Calculated properties

crystal & space group & theory & κ$_{L}$ along b at 300 K (r2SCAN, phonon BTE) [W/(m K)] & lattice thermal conductivity along [001] at 300 K obtained by solving the BTE with r2SCAN force constants [W/(m K)] & mean free path above which phonons carry half of the heat at 300 K (Boltzmann transport, r²SCAN) [nm] & average lattice thermal conductivity κ$_{L}$ at 300 K without isotope scattering (Boltzmann transport equation, r2SCAN) [W/(m K)] & proportion of heat-carrying phonon scattering due to four-phonon interactions in an r2SCAN BTE calculation at 300 K [%] & largest eigenvalue of κ$_{lat}$ (r2SCAN, phonon BTE, T = 300 K) [W/(m K)] \\
\hline
HgZn$_{2}$Se$_{3}$ & Cc & r2SCAN+rVV10 & 1.23 & 1.64 & 23.1 & 1.46 & 27.6 & 1.64 \\